Calculated properties

## C4H14Cl4HgN2 (#14)
r2SCAN+rVV10 results
C11: 41.1 GPa
C12: 13.5 GPa
C13: 19.0 GPa
C22: 33.4 GPa
C23: 16.8 GPa
C33: 26.8 GPa

## TiW3Fe8 (P3m1)
r2SCAN results
C11: 357 GPa
C12: 131 GPa
C13: 118 GPa
C33: 351 GPa
C44: 95.1 GPa
C14: 5.1 GPa

## Ca2InN2 (calcium indium nitride) (#12)
r2SCAN results
C44: 45.2 GPa
C55: 49.1 GPa
C66: 44.2 GPa
C15: 32.4 GPa
C25: 7.5 GPa
C35: 12.5 GPa

## Ba2In6Sn (P-3m1)
r2SCAN results
C11: 61.8 GPa
C12: 26.1 GPa
C13: 26.2 GPa
C33: 66.1 GPa
C44: 20.9 GPa
C14: -2.4 GPa

## Ta2Si (Pnma)
r2SCAN results
C44: 141 GPa
C55: 108 GPa
C66: 173 GPa

## Ca2RuP4 (calcium ruthenium phosphide) (#14)
r2SCAN results
C11: 167 GPa
C12: 25.6 GPa
C13: 37.1 GPa
C22: 230 GPa
C23: 40.0 GPa
C33: 217 GPa

## Zr4Al11Si (zirconium aluminum silicide) (#47)
r2SCAN results
C44: 86.9 GPa
C55: 86.8 GPa
C66: 105 GPa

## C3H9N9O2 (#4)
r2SCAN+rVV10 results
C44: 16.2 GPa
C55: 5.4 GPa
C66: 6.7 GPa
C15: 1.0 GPa
C25: 0.0 GPa
C35: 10.5 GPa